compound; space group; case; method; remark; overall energy of reaction per atom etched [eV]
bare CaO(100); -; reaction Ca* + 2 HCl(g) + TMEDA(g) → Ca vacancy holding 2 H + CaCl2(TMEDA)(g) (TMEDA = tetramethylethylenediamine) at a top Ca atom (originally bonded to 5 O), 1.37 nm² cell; r²SCAN+rVV10; not checked against measurements; -1.91
MgF2(110) facet; -; reaction Mg* + 2 F* + NH3(g) → Mg vacancy + MgF(NH2)(g) + HF(g) at a top Mg atom (originally bonded to 5 F), 1.58 nm² surface cell; HSE06-D3(BJ)//r²SCAN+rVV10; r2SCAN+rVV10 missed its lab check on which materials etch; 7.21
HfF4(100); -; reaction Hf* + 4 F* + Hdmae(g) → Hf vacancy + HfF3(dmae)(g) + HF(g) (dmae = 2-dimethylaminoethoxide) at a top Hf atom (originally bonded to 6 F), 1.52 nm² cell; RPBE//r²SCAN+rVV10; r2SCAN+rVV10 missed its lab check on which materials etch; 0.94
SnF4(001) facet; -; reaction Sn* + 4 F* + 3 H2(g) → Sn vacancy + SnH3F(g) + 3 HF(g) at a top Sn atom (originally bonded to 6 F), 1.65 nm² surface cell; ωB97M-V//r²SCAN+rVV10; r2SCAN+rVV10 missed its lab check on which materials etch; 5.02
MnCl2(10-14) facet; -; reaction Mn* + 2 Cl* + H2(g) → Mn vacancy + MnHCl(g) + HCl(g) at a top Mn atom (originally bonded to 5 Cl), 1.58 nm² surface cell; rev-vdW-DF2//r²SCAN+rVV10; r2SCAN+rVV10 missed its lab check on which materials etch; 4.03
α-AlF3(01-12) at the hexacoordinated surface site; -; reaction Al* + 3 F* + 2 Sn(acac)2(g) → Al vacancy + AlF(acac)2(g) + 2 SnF(acac)(g) at a top Al atom (originally bonded to 6 F), 1.92 nm² surface cell; r²SCAN+rVV10; this method missed its lab check on which materials etch; 4.19
ZnF2 (bulk); P42/mnm; etch reaction ZnF2(s) + 2 iPrOH(g) → Zn(OiPr)2(g) + 2 HF(g); RPBE//r²SCAN+rVV10; only r2SCAN+rVV10 has a lab check's verdict; 2.11
fluorinated m-HfO2(-111), F areal density 18.3 × 10¹⁴ cm⁻²; -; "reaction Hf* + 4 F* + 3 Zn(C2H5)2(g) → Hf vacancy + HfF(C2H5)3(g) + 3 ZnF(C2H5)(g) at a top Hf atom (originally bonded to 6 F; already out on the surface, 6.3 Å from its lattice site), 1.31 nm² supercell with the surface rebuilt"; ωB97M-V//r²SCAN+rVV10; "r2SCAN+rVV10 missed its lab check on which materials etch; the surface has many rebuilt forms, and lower ones may exist; the surface is metastable, as it has a lower form"; 6.12
LaCl3(10-10) facet; -; reaction La* + 3 Cl* + N2H4(g) → La vacancy + LaCl3(N2H4)(g) at a top La atom (originally bonded to 8 Cl), 1.96 nm² surface cell; ωB97M-V//r²SCAN+rVV10; not checked against measurements; 4.13
fivefold site of FeF3(01-12); -; reaction Fe* + 3 F* + CH4(g) → Fe vacancy + FeF2(CH3)(g) + HF(g) at a top Fe atom (originally bonded to 5 F), 1.33 nm² surface cell; r²SCAN+rVV10; this method missed its lab check on which materials etch; 6.00
fluorinated rutile SnO2(110), with 9.3 F per nm²; -; reaction Sn* + 4 F* + 2 N2H4(g) → Sn vacancy + SnF4(N2H4)2(g) at a top Sn atom (originally bonded to 5 O and 1 F), 1.29 nm² cell; HSE06-D3(BJ)//r²SCAN+rVV10; "not checked against measurements; sensitive to the slab's thickness"; 3.18
fivefold site of CrF3(01-12); -; reaction Cr* + 3 F* + 2 Sn(acac)2(g) → Cr vacancy + CrF(acac)2(g) + 2 SnF(acac)(g) at a top Cr atom (originally bonded to 5 F), 1.27 nm² surface cell; rev-vdW-DF2//r²SCAN+rVV10; "r2SCAN+rVV10 missed its lab check on which materials etch; includes a rearrangement of the surface; its electronic state is in doubt"; 3.15
NiCl2(10-14) with one added NiCl2 unit; -; reaction Ni* + 2 Cl* + 2 HBr(g) → NiBr2(g) + 2 HCl(g) at the added Ni atom (originally bonded to 4 Cl), 1.44 nm² cell; rev-vdW-DF2//r²SCAN+rVV10; "r2SCAN+rVV10 missed its lab check on which materials etch; its electronic state is in doubt"; 0.73
GaF3(01-12) at its fivefold site; -; reaction Ga* + 3 F* + 3 H2O(g) → Ga vacancy + Ga(OH)3(g) + 3 HF(g) at a top Ga atom (originally bonded to 5 F), 2.01 nm² cell; rev-vdW-DF2//r²SCAN+rVV10; r2SCAN+rVV10 missed its lab check on which materials etch; 4.35
a-HfOF2; -; reaction Hf* + 4 F* + 2 HCOOH(g) → Hf vacancy + HfF2(HCOO)2(g) + 2 HF(g) at a top Hf atom (originally bonded to 6 F), 1.39 nm² surface cell; r²SCAN+rVV10; "this method missed its lab check on which materials etch; one site of one small amorphous model"; 3.24
fivefold site of ScF3(100); -; reaction Sc* + 3 F* + PEt3(g) → Sc vacancy + ScF3(PEt3)(g) at a top Sc atom (originally bonded to 5 F), 1.62 nm² surface cell; ωB97M-V//r²SCAN+rVV10; "not checked against measurements; includes a rearrangement of the surface; the vacancy's form may be peculiar to r2SCAN+rVV10"; 4.04
InF3(01-12) facet; -; reaction In* + 3 F* + 2 CF3COOH(g) → In vacancy + InF(CF3COO)2(g) + 2 HF(g) at a top In atom (originally bonded to 6 F), 1.17 nm² surface cell; rev-vdW-DF2//r²SCAN+rVV10; r2SCAN+rVV10 missed its lab check on which materials etch; 3.47
CoCl2 (bulk); R-3m; etch reaction CoCl2(s) + 2 N2H4(g) → CoCl2(N2H4)2(g); RPBE//r²SCAN+rVV10; "only r2SCAN+rVV10 has a lab check's verdict; another spin state is close in energy"; -0.96
(0001) surface of fluorinated α-Al2O3, 10.2 F atoms/nm²; -; reaction Al* + 3 F* + 3 Hacnac(g) → Al vacancy + Al(acnac)3(g) + 3 HF(g) (acnac = 4-iminopent-2-en-2-olate) at a top Al atom (originally bonded to 3 F and 3 O), 1.37 nm² supercell with the surface rebuilt; r²SCAN+rVV10; "this method missed its lab check on which materials etch; the surface has many rebuilt forms, and lower ones may exist"; 4.37
amorphous ZrF4; -; reaction Zr* + 4 F* + NH3(g) → Zr vacancy + ZrF4(NH3)(g) at a top Zr atom (originally bonded to 6 F), 1.39 nm² cell; ωB97M-V//r²SCAN+rVV10; "not checked against measurements; one site of one small amorphous model"; 1.93
AgCl(100); -; reaction Ag* + Cl* + CO(g) → Ag vacancy + AgCl(CO)(g) at a top Ag atom (originally bonded to 4 Cl), 1.81 nm² cell; rev-vdW-DF2//r²SCAN+rVV10; "not checked against measurements; the whole slab distorted, so it may not be the real surface"; 0.99
bulk Ni; Fm-3m; etch reaction Ni(s) + HCOOH(g) → Ni(HCOO)(g) + 0.5 H2(g); r²SCAN+rVV10; -; 3.34
BaF2(111); -; reaction Ba* + 2 F* + SiCl4(g) → Ba vacancy + BaFCl(g) + SiFCl3(g) at a top Ba atom (originally bonded to 7 F), 1.48 nm² cell; r²SCAN+rVV10; this method missed its lab check on which materials etch; 5.16
NiO (bulk); Fm-3m; etch reaction NiO(s) + 2 HCl(g) + NH3(g) → NiCl2(NH3)(g) + H2O(g); r²SCAN+rVV10; -; -0.21
LiF (bulk); Fm-3m; etch reaction LiF(s) + NH3(g) → Li(NH2)(g) + HF(g); rev-vdW-DF2//r²SCAN+rVV10; only r2SCAN+rVV10 has a lab check's verdict; 4.36
adatom-bearing Fe(110); -; reaction Fe* + 2 HCl(g) + 2 PMe3(g) → FeCl2(PMe3)2(g) + H2(g) at the added Fe atom (originally bonded to 4 Fe), 1.44 nm² surface cell; rev-vdW-DF2//r²SCAN+rVV10; not checked against measurements; -2.43
bulk HfF4; C2/c; etch reaction HfF4(s) + 2 H2O(g) → HfF2(OH)2(g) + 2 HF(g); r²SCAN+rVV10; -; 3.76
YF3(010) carrying one additional YF3 formula unit; -; reaction Y* + 3 F* + 2 Hhfac(g) → YF(hfac)2(g) + 2 HF(g) at the added Y atom (originally bonded to 6 F), 1.66 nm² surface cell; RPBE//r²SCAN+rVV10; r2SCAN+rVV10 missed its lab check on which materials etch; 1.01
Ga2O3 (bulk); C2/m; etch reaction 1/2 Ga2O3(s) + 3 CH3SH(g) → Ga(SCH3)3(g) + 1.5 H2O(g); HSE06-D3(BJ)//r²SCAN+rVV10; only r2SCAN+rVV10 has a lab check's verdict; 0.54
MgCl2(10-14); -; reaction Mg* + 2 Cl* + 2 Hdmae(g) → Mg vacancy + Mg(dmae)2(g) + 2 HCl(g) (dmae = 2-dimethylaminoethoxide) at a top Mg atom (originally bonded to 5 Cl), 1.56 nm² cell; RPBE//r²SCAN+rVV10; r2SCAN+rVV10 missed its lab check on which materials etch; 2.70
NiF2(110) facet; -; reaction Ni* + 2 F* + HBr(g) → Ni vacancy + NiFBr(g) + HF(g) at a top Ni atom (originally bonded to 5 F), 1.20 nm² surface cell; HSE06-D3(BJ)//r²SCAN+rVV10; r2SCAN+rVV10 missed its lab check on which materials etch; 4.43